Calculated properties

Task: estimate the r²SCAN ΔSCF result for a missing oxygen atom paired with germanium on the yttrium site (v_O–Ge_Y) in cubic O3Y2 in Ia-3, cubic (charge -3, on the Y site with 6 O at 2.25 to 2.33 Å, atom: Ge with 1 O at 1.94 Å and 2 Y at 2.81 to 2.88 Å, part of the defect) (remark: such values missed their lab check).
Answer: ΔEB(Ge 2p) relative to Ge_Y (q = +1) -4.91 eV, initial-state contribution to the Ge 2p core-level shift relative to substitutional Ge on the Y site in charge state +1 -3.65 eV and final-state screening term in ΔEB(Ge 2p) relative to Ge_Y(q = +1) -1.26 eV

Task: estimate the r²SCAN ΔSCF on HSE06 geometries result for a Ge atom (bonded to 2 Si at 2.38 Å and 2 Ge at 2.42 to 2.44 Å; 4.4 Å from the defect's centre; 0.7 Å into the Si0.5Ge0.5 from the interface) at interstitial H (charge -1; 0.5 Å into the Si from the interface) in a stack of pseudomorphic Si0.5Ge0.5/Si(001) (remark: atoms' shifts narrowly missed their lab check; one small model of the interface).
Answer: ΔBE(Ge 2p) vs. the interior average of defect-free Si0.5Ge0.5 -0.20 eV

Task: estimate the HSE06 ΔSCF on r²SCAN geometries result for germanium on the aluminum site paired with gallium on the aluminum site (Ge_Al–Ga_Al) in alpha-Al2O3 (charge +1, atom: Ge with 6 O at 1.86 to 1.95 Å, part of the defect) (remark: such values missed their lab check).
Answer: ΔEB(Ge 2p) relative to Ge_Al (q = +1) -0.06 eV

Q: What does HSE06 ΔSCF give for a Ge atom (bonded to 3 Si at 2.36 to 2.37 Å and 1 Ge at 2.43 Å; 4.5 Å from the defect's centre; 7.7 Å into the Si0.75Ge0.25 from the other interface) at interstitial H (charge -1; 8.9 Å into the Si0.75Ge0.25 from the interface) in a stack of SiO2 on Si0.75Ge0.25(001) pseudomorphic to Si (remark: atoms' shifts narrowly missed their lab check; one small model of the interface; the alloy is an ordered stand-in)?
A: The ΔEB(Ge 2p) relative to the same atom in the defect-free system is -0.28 eV.